Calculations on O at the [1-100](11-22) STGB in hcp Ru (tilt axis [1-100], boundary plane (11-22)) (substituting on the most open Ru site, one solute atom per 0.95 nm²) with r²SCAN (remark: this method missed its lab check; the solute relaxes over 1 Å off that site) yield a segregation energy from an interstitial site in bulk Ru (negative if bound) of 0.08 eV.